Calculated properties

Compound; Space group; Theory; Result
alpha-chromium phosphate; -; r²SCAN+U; "occupation n_3d per Cr atom 4.0; chromium 3d band centre (filled states only, valence band top at zero) -2.50 eV; occupation n_3p per P atom 1.0; phosphorus 3p band centre (filled states only, valence band top at zero) -5.97 eV; occupation n_2p per O atom 5.0; oxygen 2p band centre (filled states only, valence band top at zero) -3.86 eV"
RbKTeO3; P-3; DFT (r2SCAN); cell volume per atom 21 A^3/atom
Ag5Zn2Ga4; C2/m; DFT (r2SCAN); "ε2 at 0.5 eV excluding the intraband (Drude) term 129; ε2 at 0.75 eV excluding the intraband (Drude) term 80; ε2 at 1 eV excluding the intraband (Drude) term 58; ε2 at 1.25 eV excluding the intraband (Drude) term 41; ε2 at 1.5 eV excluding the intraband (Drude) term 35; ε2 at 2 eV excluding the intraband (Drude) term 26"
SrGa2UCl8; P2/m; r²SCAN+rVV10; "main component Vzz of the EFG tensor at Sr 4.87 ×10²¹ V/m²; EFG asymmetry parameter η at the Sr site 0.43; Sr quadrupolar coupling constant CQ (absolute value) 35.9 MHz; highest ν_NQR(Sr) 5.89 MHz; main component Vzz of the EFG tensor at Ga 4.46 ×10²¹ V/m²; EFG asymmetry parameter η at the Ga site 0.48"
CaPt4Si2; P42/mnm; DFT (r2SCAN); DOS(EF) 0.43 per eV per atom
YIr3Ge2; P6/mmm; DFT (r2SCAN); "main component Vzz of the EFG tensor at Y 0.73 ×10²¹ V/m²; EFG asymmetry parameter η at the Y site 0.00; main component Vzz of the EFG tensor at Ge -8.75 ×10²¹ V/m²; EFG asymmetry parameter η at the Ge site 0.00; Ge quadrupolar coupling constant CQ (absolute value) 41.5 MHz; highest ν_NQR(Ge) 6.91 MHz"
UNH; R-3m; DFT (r2SCAN); "volume-normalized absorption cross section of a small nanosphere in water (400–700 nm) 8.4 μm²/μm³; volume-normalized absorption cross section of a small nanosphere in water (700–1350 nm) 13 μm²/μm³"
Sc2ZnAl3; P63/mmc; DFT (r2SCAN); "ε2 at 0.5 eV excluding the intraband (Drude) term 65; ε2 at 0.75 eV excluding the intraband (Drude) term 45; ε2 at 1 eV excluding the intraband (Drude) term 26; ε2 at 1.25 eV excluding the intraband (Drude) term 20; ε2 at 1.5 eV excluding the intraband (Drude) term 22; ε2 at 2 eV excluding the intraband (Drude) term 22"
Ca6Mg5Sn; Cmmm; DFT (r2SCAN); "average QTAIM charge of Ca 1.23 e; average QTAIM charge of Mg -1.01 e; average QTAIM charge of Sn -2.30 e"
Nd(HSeO3)(SeO3)·2H2O; P212121; r²SCAN+rVV10; "effective hole mass along the crystallographic c axis 5.6 m_0; mh* along a 6.4 m_0; hole mass along the b-axis 7.8 m_0"
SrCa10Mg2; Fmmm; DFT (r2SCAN); "(ρλ)_max (worst transport axis) 24.2 ×10⁻¹⁶ Ω m²; transport spin polarization Pt -5 %"
LiFe(HPO3)2; I-42d; hybrid DFT (HSE06); calculated bandgap 4.1 eV